DFT results

Within DFT-HSE06, CoGeSi [P2<sub>1</sub>/m] is found to have a calculated band gap E<sub>g</sub> of 0.0 eV.
Within r2SCAN+D3(BJ)-ATM, CdCa<sub>2</sub>Se<sub>3</sub> [Immm] is found to have a lowest zone-center optical phonon frequency (negative if imaginary) of -65.58 cm-1.